r²SCAN+rVV10 gives RuCp2 adsorbed on bare rutile GeO2(110) (not dissociated, surface concentration 0.93E14 cm-2) a closest bonding distance of adsorbate C to surface Ge of 2.07 Å, a largest change in C-H bond length on adsorption of 0.121 Å, a largest change in C–C bond distance upon adsorption of 0.049 Å and a largest change in Ru-C bond length on adsorption of 0.045 Å.